GGA-PBE run on cubic Rb2LiDyBr6 in #225 finished: shear modulus = 8 GPa, Young's modulus = 21 GPa
r²SCAN+rVV10 run on trigonal AuIn2SnP3 in #156 finished: shear modulus = 19 GPa, Young's modulus = 52 GPa
r²SCAN run on orthorhombic Lu4As2Te3 in #71 finished: shear modulus = 40 GPa, Young's modulus = 97 GPa
r²SCAN run on tetragonal LaCo2B2 in #139 finished: shear modulus = 87 GPa, Young's modulus = 218 GPa
r²SCAN run on tetragonal YCoIn5 in #123 finished: shear modulus = 40 GPa, Young's modulus = 103 GPa
r²SCAN run on Ba3Ir7Zn4In4 in Cmmm finished: shear modulus = 40 GPa, Young's modulus = 108 GPa
r²SCAN run on cubic NpNi in #227 finished: shear modulus = 112.5 GPa, Young's modulus = 267 GPa
r²SCAN run on monoclinic Co2PtO5 in #15 finished: shear modulus = 117 GPa, Young's modulus = 299 GPa
r²SCAN+U run on monoclinic MgCrO2 in #13 finished: shear modulus = 87 GPa, Young's modulus = 218 GPa
r²SCAN run on hexagonal LuNiP in #187 finished: shear modulus = 74 GPa, Young's modulus = 190 GPa
r²SCAN run on orthorhombic CaYB8 in #65 finished: shear modulus = 137 GPa, Young's modulus = 323 GPa
r²SCAN+rVV10 run on trigonal LiHoP2S6 in #163 finished: shear modulus = 15 GPa, Young's modulus = 38 GPa
r²SCAN+rVV10 run on Tl2O in R-3m finished: shear modulus = 14 GPa, Young's modulus = 35 GPa
GGA-PBE run on Heusler Ni2HfGa finished: shear modulus = 32.5 GPa, Young's modulus = 91 GPa
r²SCAN run on orthorhombic Y2Ni2Hg in #65 finished: shear modulus = 33 GPa, Young's modulus = 89 GPa
r²SCAN run on trigonal MoB3P5 in #156 finished: shear modulus = 138.5 GPa, Young's modulus = 324 GPa
GGA-PBE run on orthorhombic CeFeSi2 in #63 finished: shear modulus = 79 GPa, Young's modulus = 196 GPa
r²SCAN run on monoclinic Li2ZrO3 finished: shear modulus = 58.9 GPa, Young's modulus = 150 GPa
r²SCAN run on hexagonal LiTcIr2 in #187 finished: shear modulus = 95 GPa, Young's modulus = 245 GPa
r²SCAN+rVV10 run on rhombohedral CsBiTe2 in #166 finished: shear modulus = 16 GPa, Young's modulus = 40 GPa
r²SCAN+rVV10 run on orthorhombic La2AgInSe3S2 in #36 finished: shear modulus = 21 GPa, Young's modulus = 58 GPa
GGA-PBE run on tetragonal LaZn4 in #139 finished: shear modulus = 27 GPa, Young's modulus = 72 GPa
r²SCAN run on monoclinic LiCuO2 in #12 finished: shear modulus = 49 GPa, Young's modulus = 125 GPa
r²SCAN run on Mo3B in Cmcm finished: shear modulus = 118 GPa, Young's modulus = 311 GPa
r²SCAN run on tetragonal Gd4Ga2O in #139 finished: shear modulus = 40.9 GPa, Young's modulus = 103 GPa
r²SCAN run on monoclinic Cs2Mg3Sn3O10 in #12 finished: shear modulus = 32 GPa, Young's modulus = 83 GPa
r²SCAN run on trigonal ScAu4Sn4 in #156 finished: shear modulus = 17 GPa, Young's modulus = 48 GPa
r²SCAN run on CsCl-type LuHg finished: shear modulus = 34 GPa, Young's modulus = 89 GPa
r²SCAN run on cubic Ni3PtN in #221 finished: shear modulus = 81 GPa, Young's modulus = 218 GPa
r²SCAN run on monoclinic MgGaO(PO4) in #12 finished: shear modulus = 54 GPa, Young's modulus = 135 GPa
r²SCAN run on alpha-Na2UO4 finished: shear modulus = 36.9 GPa, Young's modulus = 93 GPa
r²SCAN+rVV10 run on Mg6O6S in P2 finished: shear modulus = 54.3 GPa, Young's modulus = 135 GPa